1. Ta5WN3 [Cm], -3% biaxial strain in the (100) plane: r²SCAN volume per atom 13 A^3/atom